DFT results

a-Si3N4 with F and NH after structural rearrangement, one impact of a neutral 50 eV Ar atom, angle of incidence 30° (normal = 0°), 1.59 Å from H 1.0 Å below the top and 1.66 Å from N 1.8 Å below the top, 0 K, depth below the topmost host atom, negative for positions above it | r2SCAN molecular dynamics (remark: one trajectory, not a mean; a learned potential made the glass) | distance from the projectile to the nearest atom at 27.5 fs: 1.54 Å | distance from the projectile to the nearest atom at 28.8 fs: 1.51 Å | distance from the projectile to the nearest atom at 101.9 fs: 2.46 Å | distance from the projectile to the nearest atom at 247.8 fs: 2.45 Å | distance from the projectile to the nearest atom at 369.3 fs: 2.39 Å | distance from the projectile to the nearest atom at 531.3 fs: 2.33 Å